Task: estimate the r²SCAN result for triclinic Bi$_{6}$MgO$_{4}$(PO$_{4}$)$_{4}$ (P$\bar{1}$).
Answer: calculated direct-gap volume deformation potential a$_{V}$ -0.16 eV and bulk modulus 69.0 GPa

Q: What does r²SCAN give for Y3Ni3Ga8 (Cm)?
A: The ρ × λ (worst axis) is 33.7 ×10⁻¹⁶ Ω m².

Task: estimate the r2SCAN+rVV10 result for Ge3As2P (C2/m).
Answer: hull distance 5 meV/atom, cohesive energy (E$_{coh}$) 3.68 eV per atom and mass density 4.82 g/cm³

Q: What does r²SCAN give for monoclinic NaYGe$_{2}$O$_{6}$ (C2/c)?
A: The electric field gradient V$_{zz}$ at Na is 1.38 ×10²¹ V/m², the η$_{Q}$(Na) is 0.85, the Na quadrupolar coupling constant C$_{Q}$ (absolute value) is 3.46 MHz, the highest nuclear quadrupole resonance frequency of sodium is 1.93 MHz, the electric field gradient V$_{zz}$ at Y is 1.28 ×10²¹ V/m² and the η$_{Q}$(Y) is 0.43.